CaZnSn (No. 186), (10-10) facet, 16.0 Å film / HSE / WF: 4.16 eV
BaCaZnIn (F-43m), (110) surface, 13.9 Å film / BEEF-vdW / WF: 3.12 eV
Sc4Co2Cu (No. 166), (0001) facet, 14.1 Å film / r²SCAN+rVV10 / WF: 2.89 eV
Sc3NiAl3Si2, (10-10) film, about 11 Å thick (on the ordered crystal's own axes) / GGA-PBEsol / WF: 3.46 eV